crystal & system & theory & remark & shortest Zr_ads–O_surf bond distance [Å] & minimum H-bond length, surface O-H···N (H···acceptor distance) [Å] & largest Δr(Zr–N) upon adsorption [Å] & largest Δr(C–N) upon adsorption [Å] \\
\hline
Zr(NEtMe)4 adsorbed on Ge(100)-(2×1), with one OH and one H on each dimer, and every OH on the same side of the row & undissociated, 0.39 molecules/nm² & r2SCAN+rVV10 & at best metastable, as a reacted form is lower in r2SCAN+rVV10 & 2.39 & 1.70 & 0.102 & 0.031 \\